Simulation summary

bare TiN(100) substrate compared with an amorphous Si3N4 substrate exposing 4.3 NH2 and 4.3 NH sites per nm², initial uptake of tricarbonyl(trimethylenemethane)ruthenium after the inhibitor N,N-dimethylaniline (100 Pa; a full layer wherever it stays), precursor at 10 Pa by transition-state theory on r²SCAN+rVV10 (no better than guessing on published processes) (remark: this method missed its lab check on sticking probabilities; first steps on ideal surfaces, not a film's selectivity; one patch of a glass that a learned potential made; the limits are for a further step that takes 1 s or no time; the slab has a lower form; this approach missed its lab check on selectivity) -> lower limit of the base-10 logarithm of the rate of uptake on TiN(100) relative to that on Si3N4 at 150 °C 9.4, lower limit of the base-10 logarithm of the rate of uptake on TiN(100) relative to that on Si3N4 at 250 °C 5.3, lower limit of the base-10 logarithm of the rate of uptake on TiN(100) relative to that on Si3N4 at 350 °C -15.7, upper-bound log10 uptake-rate ratio TiN(100)/Si3N4 at 150 °C 13.4, upper-bound log10 uptake-rate ratio TiN(100)/Si3N4 at 250 °C 13.8, upper-bound log10 uptake-rate ratio TiN(100)/Si3N4 at 350 °C -5.5